Simulation summary

Within HSE06, a Ge dangling bond with mixed back-bonding (two Si, one Ge) near SiO2-covered relaxed Si0.25Ge0.75(001) (1.4 Å into the Si0.25Ge0.75 from interface 1, total charge +1, reaction: Ge-H + H in a bond of the channel → bare Ge + H2) (remark: one path at one site in one model; this method missed its lab check) is found to have a reverse barrier of 0.88 eV.

Within ωB97M-V//ωB97X-D3(BJ), the gas-phase dissociation RhMe2⁺ → RhMe⁺ + CH3 (remark: not checked against measurements; a ground state's spin is unsure) is found to have a dissociation energy at 0 K of 1.98 eV.

Within HSE06 (partly with r2SCAN force constants) + T-matrix and Boltzmann transport, tungsten at the gallium position in ZnInGaO4 (space group #160) (ordered structure, charge state +3, phonon-carrier scattering neglected, defect concentration 1×10²⁰ cm⁻³, directionally averaged) (remark: the same calculation in r2SCAN missed its lab check on dopants that give free carriers; the defect's scattering is probably a little low; the real, disordered material conducts heat much less well) is found to have a lattice thermal conductivity at 200 K of 27.2 W/(m K), a lattice thermal conductivity at 400 K of 13.5 W/(m K) and a lattice thermal conductivity at 600 K of 9.16 W/(m K).

Sulfur at the nitrogen position in beta-Si3N4 (3-coordinate N site, mean N–Si bond length 1.73 Å, spin-only moments 1 μB (charge 0) and 0 μB (charge -1)) was studied in r²SCAN (remark: one charge is never the lowest (negative U); this method missed its lab check), where its transition level above valence band (0/-1) equals 3.10 eV and its transition level below conduction band (0/-1) equals 1.89 eV.

Within r2SCAN+rVV10//rev-vdW-DF2, the reaction CH2NH2* → CH2NH* + H* on Ru/Si-terminated CsCl-type RuSi(110) (remark: not checked against measurements) is found to have a reaction energy (each species adsorbed separately) of 0.27 eV.

Within LDA on r2SCAN+rVV10 geometries, a free-standing rutile (P42/mnm) TiO2(110) slab with 8 cation layers (clean slab) (remark: not checked against measurements; these methods wrongly put other TiO2 phases below rutile) is found to have an energy relative to the bulk rutile (P42/mnm) phase of 123.6 meV per cation.

Within rev-vdW-DF2, the band of the rock of CH3 bonded to Si (mixed with the wag of SiH2 bonded to C and Ge; 2 modes per cell) at the reacting site after the step SiH3CH3(g) → SiH2CH3* + H* (at two bonded surface atoms (bare Ge and bare Ge)) on otherwise H-terminated Ge(110) (1.4 nm² supercell) (remark: the product may have lower forms) is found to have a harmonic wavenumber (intensity-weighted mean) of 834 cm-1.

Within HSE06 on r2SCAN geometries, an O atom (bonded to 1 In and 2 Ga; 2.70 Å from the defect) at interstitial H (charge -1; as a hydroxyl; nearest metals Ga at 2.6 Å, Ga at 2.6 Å, Ga at 2.7 Å, Ga at 2.8 Å and Ga at 2.8 Å) in amorphous In-Ga oxide (In:Ga = 1:5) (remark: such values missed their lab check; a learned potential made the glass; metals trap two of the electrons, and in HSE06 such forms are almost never as stable as charge +1; includes a lasting rearrangement of the glass) is found to have a quadrupole coupling C_Q of ¹⁷O of 7.18 MHz.